Crystal; System; Method; Remark; Initial state (IS) energy with the noninteracting neutral passivated defect and HCl gas molecule as the reference [eV]; Final-state energy relative to the isolated neutral passivated site and gas-phase HCl [eV]
an As dangling bond (backed by one As, one Ga and one In) near the interface of Al2O3 on As-terminated In0.5Ga0.5As(001); 1.4 Å into the In0.5Ga0.5As from interface 2, the lower As-terminated (001) face of In0.5Ga0.5As against Al2O3, total charge 0, reaction: among the atoms of As-H + HCl, a step that breaks As-H, As-H and Ga-As and forms As-As and H-H; r²SCAN+rVV10; "one path at one site in one model; not checked against measurements"; -1.08; -0.11